First-principles data

DFT-r2SCAN run on ZrTa2WC4 in I-4m2, V_Zr^{0}, 32-atom cell, from the pure elements finished: energy of formation = 4.12 eV
DFT-HSE06 run on Rb4SSe in P4/mmm, V_S^{0}, 48-atom cell, from the pure elements finished: energy of formation = 3.91 eV
r2SCAN+SOC run on Pd7Au2 in P-31m, Pd_Au^{0}, 27-atom cell, Au-rich finished: energy of formation = 0.23 eV
PET-OMat-S (machine-learned potential) run on Mg2Ir3Zn3 in Amm2, V_Zn^{0} (12-fold site), 24-atom cell, from the pure elements finished: energy of formation = 2.26 eV
DFT-r2SCAN run on Y6NiSn2 in P-62m, V_Y^{0} (14-fold site), 27-atom cell, from the pure elements finished: energy of formation = 1.77 eV
DFT-PBEsol run on MoGeO4 in I4_1md, Ge_Mo^{0}, 24-atom cell, from the pure elements (remark: doubtful) finished: energy of formation = 0.52 eV
DFT-PBEsol run on CdHg2ZnTe4 in P-42m, Zn_Hg^{0}, 32-atom cell, from the pure elements finished: energy of formation = -0.45 eV
DFT-PBEsol run on Sr3BiS4 in I4/mmm, H_i^{0}, 32-atom cell, from the pure elements (remark: doubtful) finished: energy of formation = 0.21 eV
DFT-HSE06 run on Sc2Ga2GeO8 in C2/m, Ge_Ga^{0}, 26-atom cell, from the pure elements (remark: doubtful: it includes the strain energy of another functional's geometry) finished: energy of formation = 3.06 eV
DFT-PBEsol run on Au3Ag2In4 in P3m1, In_Au^{0} (next to 4 Ag and 4 In), 36-atom cell, from the pure elements finished: energy of formation = 0.39 eV
r2SCAN+rVV10+SOC run on ZrSn3SSe7 in P1, neutral S-on-Se antisite (site 1 of 7), 24-atom cell, from the pure elements (remark: doubtful: it includes the strain energy of another functional's geometry) finished: energy of formation = -0.38 eV
DFT-r2SCAN run on La2Pd5Si2 in P4/mmm, Pd_La^{0} (12-fold site), 36-atom cell, from the pure elements finished: energy of formation = 2.64 eV
DFT-r2SCAN run on CaLaInSn in F-43m, neutral Sn-on-Ca antisite, 32-atom cell, from the pure elements (remark: doubtful) finished: energy of formation = 1.13 eV
r2SCAN+SOC run on V6WGe in Pm-3, Vac_W^{0}, 32-atom cell, from the pure elements (remark: doubtful: it includes the strain energy of another functional's geometry) finished: energy of formation = 2.86 eV
BEEF-vdW run on SnSi2Ge3 in P6_3mc, Si_Ge^{0} (next to 3 Si and 1 Sn), 36-atom cell, from the pure elements (remark: doubtful: it includes the strain energy of another functional's geometry) finished: energy of formation = 0.04 eV
r2SCAN+D3(BJ)-ATM run on Zr4AuGa in P4/mcc, V_Ga^{0}, 24-atom cell, from the pure elements (remark: doubtful: it includes the strain energy of another functional's geometry) finished: energy of formation = 2.93 eV
r2SCAN+rVV10 run on La2Ru3Ni in R-3m, Ru_La^{0}, 24-atom cell, from the pure elements finished: energy of formation = 3.12 eV
PET-OMat-S (machine-learned potential) run on Pd2Te2SeS in P21, neutral S-on-Te antisite (site 1 of 2), 24-atom cell, from the pure elements (remark: doubtful: it includes the strain energy of another functional's geometry) finished: energy of formation = -0.34 eV
DFT-PBEsol run on Ni2Cu4Al9 in P-3m1, V_Cu^{0} (next to 8 Al and 3 Cu), 45-atom cell, from the pure elements finished: energy of formation = 0.72 eV
r2SCAN+SOC run on TiTa2NbC4 in P4/mmm, Nb_Ta^{0}, 32-atom cell, from the pure elements finished: energy of formation = 0.14 eV
r2SCAN+rVV10+SOC run on Pd2S3 in Pmmn, H_i^{0}, 30-atom cell, Pd-rich (remark: doubtful: it includes the strain energy of another functional's geometry) finished: energy of formation = 0.90 eV
PET-OMat-S (machine-learned potential) run on PtPd5 in C2/m, V_Pd^{0} (site 3 of 3), 36-atom cell, Pt-rich finished: energy of formation = 1.13 eV
PET-MAD-S 1.6 (machine-learned potential) run on Ti6Ni7 in R-3m, V_Ni^{0} (6-fold site), 52-atom cell, Ti-rich finished: energy of formation = 1.36 eV
TM run on TiNbWAl9 in Cm, V_Al^{0} (next to 8 Al, 3 Ti and 1 W), 36-atom cell, from the pure elements (remark: doubtful: it includes the strain energy of another functional's geometry) finished: energy of formation = 2.49 eV
MS1 run on CaFe2SiP in I4mm, Si_Fe^{0}, 25-atom cell, from the pure elements (remark: doubtful: it includes the strain energy of another functional's geometry) finished: energy of formation = 1.44 eV
PET-OMAD-S (machine-learned potential) run on Ti2Ni2Sn in P42/mnm, neutral Sn vacancy, 40-atom cell, from the pure elements finished: energy of formation = 3.35 eV
DFT-r2SCAN run on CsGaH4 in Pnma, V_Ga^{0}, 48-atom cell, from the pure elements finished: energy of formation = 2.21 eV
vdW-DF-cx run on Ag14GaSn in Amm2, neutral Ag interstitial, 32-atom cell, from the pure elements (remark: doubtful: it includes the strain energy of another functional's geometry) finished: energy of formation = 1.97 eV
DFT-HSE06 run on Sr2Al7Si in P-4m2, V_Al^{0} (site 4 of 5), 40-atom cell, from the pure elements (remark: doubtful: it includes the strain energy of another functional's geometry) finished: energy of formation = 0.53 eV
PET-OMAD-S (machine-learned potential) run on Ti2RuAl3 in P6_3/mmc, V_Ti^{0}, 36-atom cell, from the pure elements finished: energy of formation = 2.68 eV
DFT-PBEsol run on Zn8SSe7 in R3m, S_Se^{0} (site 1 of 7), 48-atom cell, from the pure elements finished: energy of formation = -0.28 eV
GAM run on Sr3VN3 in Cmcm, Vac_Sr^{0} (site 2 of 2), 28-atom cell, from the pure elements (remark: doubtful: it includes the strain energy of another functional's geometry) finished: energy of formation = 2.02 eV